Computed values

H2 adsorbed on Mo(321) precovered with 13.5 H per nm², 1.11 nm² cell
functional: r2SCAN+rVV10//rev-vdW-DF2
remark: the same calculation in rev-vdW-DF2 missed its lab check on clean surfaces; it may split as it lands
ΔE_ads relative to the clean surface (positive = weaker adsorption): 0.26 eV